DFT results

Cu3Se2 (space group No. 113), +2% (001) biaxial strain, out-of-plane dimension fixed; PET-MAD-S 1.6 (machine-learned potential); strain energy Es: 6.801 meV atom⁻¹; direction-averaged in-plane stress σip (positive for tension): 3.018 GPa
GaAl2PAs2 (space group No. 156), -0.75% [0001] uniaxial strain; PET-MAD-S 1.6 (machine-learned potential); strain energy Es: 0.550 meV atom⁻¹; axial stress under uniaxial loading (tensile positive): -1.032 GPa
tungsten disulfide, 2D form, +3% uniaxial strain along the shortest lattice vector; WC; strain energy Es: 10.57 meV atom⁻¹; in-plane uniaxial stress (+ tensile, − compressive): 3.870 N/m
TiSi4C5 (space group No. 160), +2% (0001) biaxial strain, out-of-plane dimension fixed; PET-MAD-S 1.6+D3(BJ) (machine-learned potential); strain energy Es: 13.85 meV atom⁻¹; direction-averaged in-plane stress σip (positive for tension): 9.942 GPa
B20 manganese monogermanide, (001) biaxial strain, ε = +1.5%; MACE-MPA-0 (machine-learned potential); strain energy Es: 4.609 meV atom⁻¹; direction-averaged in-plane stress σip (positive for tension): 3.549 GPa
FeCo2Si6 (space group P-3m1), +2% uniaxial strain along [0001], other dimensions held; PET-OMat-S (machine-learned potential); strain energy Es: 3.107 meV atom⁻¹; axial stress under uniaxial loading (tensile positive): 3.822 GPa
InVC2 (space group No. 156), +2% [0001] uniaxial strain; PBE; strain energy Es: 2.801 meV atom⁻¹; axial stress under uniaxial loading (tensile positive): 3.006 GPa
TlBiSe2 (space group R-3m), +2.4% biaxial strain in the (0001) plane, other dimensions held; PBEsol; strain energy Es: 9.839 meV atom⁻¹; direction-averaged in-plane stress σip (positive for tension): 2.205 GPa
silver sulfide (space group No. 63), +3% [100] uniaxial strain; MACE-MPA-0+D3(BJ) (machine-learned potential) (remark: doubtful: it relaxed to a cell whose proportions differ from the given one's by over 8%); strain energy Es: 3.448 meV atom⁻¹; axial stress under uniaxial loading (tensile positive): 1.881 GPa
TiCuAl4 (space group No. 38), (001) biaxial strain, ε = +0.5%; EAM (force field); strain energy Es: 0.241 meV atom⁻¹; direction-averaged in-plane stress σip (positive for tension): 0.465 GPa
RhCo (space group No. 187), (0001) biaxial strain, ε = +1%; PET-OMat-S (machine-learned potential); strain energy Es: 2.687 meV atom⁻¹; direction-averaged in-plane stress σip (positive for tension): 3.289 GPa
CSi9 (space group Cm), -3.6% uniaxial strain along [001]; Tersoff (force field); strain energy Es: 14.36 meV atom⁻¹; axial stress under uniaxial loading (tensile positive): -7.223 GPa